crystal  symmetry  measured  functional  remark  result
Ru₂Al₇  P3̄1m, #162  -  PBEsol  -  elastic modulus C44 66.07 GPa; ν_VRH 0.320; longitudinal sound velocity vl (polycrystalline) 6.380 km s⁻¹; transverse acoustic velocity vT in polycrystalline form 3.282 km s⁻¹; ΘD (elastic) 446.2 K
Cs₃SeO₄H  P4̄3m, #215  -  PBEsol  -  elastic modulus C44 10.58 GPa; ν_VRH 0.280; longitudinal sound velocity vl (polycrystalline) 2.901 km s⁻¹; transverse acoustic velocity vT in polycrystalline form 1.602 km s⁻¹; ΘD (elastic) 182.6 K
Hf₄ZnC₂P  P6̄m2, #187  -  MACE-MPA-0 (machine-learned potential)  -  elastic modulus C44 90.81 GPa; ν_VRH 0.230; longitudinal sound velocity vl (polycrystalline) 4.642 km s⁻¹; transverse acoustic velocity vT in polycrystalline form 2.750 km s⁻¹; ΘD (elastic) 361.3 K
Ti5Ta  P-62m  -  EAM (force field)  doubtful: the cell is unstable against strain in DFT  elastic modulus C44 32.80 GPa; ν_VRH 0.368; longitudinal sound velocity vl (polycrystalline) 4.818 km s⁻¹; transverse acoustic velocity vT in polycrystalline form 2.203 km s⁻¹; ΘD (elastic) 283.2 K
In7P5As2  R3m  -  PBEsol  -  elastic modulus C44 26.54 GPa; ν_VRH 0.293; theoretical Vickers hardness (Hv, empirical model) 4.557 GPa; longitudinal sound velocity vl (polycrystalline) 4.533 km s⁻¹; transverse acoustic velocity vT in polycrystalline form 2.451 km s⁻¹; ΘD (elastic) 274.3 K
BaCaZn₂Sn₂  P3̄m1, #164  -  PET-OMat-S (machine-learned potential)  -  elastic modulus C44 27.54 GPa; ν_VRH 0.231; longitudinal sound velocity vl (polycrystalline) 3.529 km s⁻¹; transverse acoustic velocity vT in polycrystalline form 2.087 km s⁻¹; ΘD (elastic) 226.6 K
La₄GeP  P4/mmm, #123  -  PET-MAD-S 1.6 (machine-learned potential)  -  elastic modulus C44 5.23 GPa; ν_VRH 0.452; longitudinal sound velocity vl (polycrystalline) 3.235 km s⁻¹; transverse acoustic velocity vT in polycrystalline form 0.958 km s⁻¹; ΘD (elastic) 104.0 K
TiRhCu₂Al₈  P422, #89  -  PET-OMat-S (machine-learned potential)  -  elastic modulus C44 21.36 GPa; ν_VRH 0.429
AlCo₃Ge₂  P6/mmm, #191  -  MACE-MPA-0 (machine-learned potential)  -  elastic modulus C44 77.14 GPa; ν_VRH 0.273; longitudinal sound velocity vl (polycrystalline) 6.314 km s⁻¹; transverse acoustic velocity vT in polycrystalline form 3.527 km s⁻¹; ΘD (elastic) 487.1 K
SrRh₃Ga₂  P6/mmm, #191  -  PBEsol  -  elastic modulus C44 76.44 GPa; ν_VRH 0.290; longitudinal sound velocity vl (polycrystalline) 5.149 km s⁻¹; transverse acoustic velocity vT in polycrystalline form 2.802 km s⁻¹; ΘD (elastic) 359.6 K
scandium aluminate  R3c, #161  ScAlO3 (Pnma): transverse speed of sound 4.86 km/s (polycrystal, bulk density 4.15 g/cm3); ScAlO3 (perovskite, Pnma): longitudinal speed of sound 10.08 km/s (isotropic aggregate value)  PET-OMat-S (machine-learned potential)  -  elastic modulus C44 96.86 GPa; ν_VRH 0.269; longitudinal sound velocity vl (polycrystalline) 8.813 km s⁻¹; transverse acoustic velocity vT in polycrystalline form 4.956 km s⁻¹; ΘD (elastic) 761.1 K
Au₃Ni₂In  P6̄m2, #187  -  PET-OMat-S (machine-learned potential)  -  elastic modulus C44 40.38 GPa; ν_VRH 0.405; longitudinal sound velocity vl (polycrystalline) 3.382 km s⁻¹; transverse acoustic velocity vT in polycrystalline form 1.351 km s⁻¹; ΘD (elastic) 179.5 K
Ta₂NbAu  P4/mmm, #123  -  PET-MAD-S 1.6 (machine-learned potential)  -  elastic modulus C44 70.94 GPa; ν_VRH 0.345; longitudinal sound velocity vl (polycrystalline) 3.964 km s⁻¹; transverse acoustic velocity vT in polycrystalline form 1.930 km s⁻¹; ΘD (elastic) 247.9 K
BaMgAl₃  I4̄m2, #119  -  PET-OMAD-S (machine-learned potential)  -  elastic modulus C44 40.08 GPa; ν_VRH 0.216; longitudinal sound velocity vl (polycrystalline) 5.155 km s⁻¹; transverse acoustic velocity vT in polycrystalline form 3.102 km s⁻¹; ΘD (elastic) 351.9 K
Mg4Rh4PbSi3  I4mm  -  PET-MAD-S 1.6 (machine-learned potential)  -  elastic modulus C44 28.01 GPa; ν_VRH 0.304; longitudinal sound velocity vl (polycrystalline) 4.851 km s⁻¹; transverse acoustic velocity vT in polycrystalline form 2.575 km s⁻¹; ΘD (elastic) 330.7 K
BeHg₂Zn₂Se₅  I4̄m2, #119  -  PET-OMAD-S (machine-learned potential)  -  elastic modulus C44 32.73 GPa; ν_VRH 0.324; longitudinal sound velocity vl (polycrystalline) 3.714 km s⁻¹; transverse acoustic velocity vT in polycrystalline form 1.894 km s⁻¹; ΘD (elastic) 220.7 K
YScAl₆  P6̄m2, #187  -  PET-OMat-S (machine-learned potential)  -  elastic modulus C44 59.12 GPa; ν_VRH 0.279; longitudinal sound velocity vl (polycrystalline) 6.023 km s⁻¹; transverse acoustic velocity vT in polycrystalline form 3.334 km s⁻¹; ΘD (elastic) 417.1 K
MgHg₅S₂Te₄  P3m1, #156  -  MACE-MPA-0 (machine-learned potential)  -  elastic modulus C44 11.35 GPa; ν_VRH 0.331; longitudinal sound velocity vl (polycrystalline) 2.885 km s⁻¹; transverse acoustic velocity vT in polycrystalline form 1.449 km s⁻¹; ΘD (elastic) 150.3 K
PbCdSeTe  R3m  -  PET-OMAD-S (machine-learned potential)  -  elastic modulus C44 25.33 GPa; ν_VRH 0.314; longitudinal sound velocity vl (polycrystalline) 3.141 km s⁻¹; transverse acoustic velocity vT in polycrystalline form 1.635 km s⁻¹; ΘD (elastic) 180.4 K
PdNiCuAl  I4̄m2, #119  -  MACE-MPA-0 (machine-learned potential)  -  elastic modulus C44 89.57 GPa; ν_VRH 0.365; longitudinal sound velocity vl (polycrystalline) 5.115 km s⁻¹; transverse acoustic velocity vT in polycrystalline form 2.356 km s⁻¹; ΘD (elastic) 336.7 K
MgHgZn₂O₄  P3m1, #156  -  PBEsol  -  elastic modulus C44 12.46 GPa; ν_VRH 0.414; longitudinal sound velocity vl (polycrystalline) 4.721 km s⁻¹; transverse acoustic velocity vT in polycrystalline form 1.805 km s⁻¹; ΘD (elastic) 259.4 K
tetraarsenic triselenide  R3̄m, #166  -  rVV10  -  elastic modulus C44 28.61 GPa; ν_VRH 0.252
TaRu₃Al₂  P4/mmm, #123  -  PET-MAD-S 1.6 (machine-learned potential)  -  elastic modulus C44 101.1 GPa; ν_VRH 0.259; longitudinal sound velocity vl (polycrystalline) 5.914 km s⁻¹; transverse acoustic velocity vT in polycrystalline form 3.374 km s⁻¹; ΘD (elastic) 460.9 K
IrIn₂  I4/mcm, #140  -  PET-OMat-S (machine-learned potential)  -  elastic modulus C44 39.10 GPa; ν_VRH 0.296; longitudinal sound velocity vl (polycrystalline) 3.570 km s⁻¹; transverse acoustic velocity vT in polycrystalline form 1.920 km s⁻¹; ΘD (elastic) 231.7 K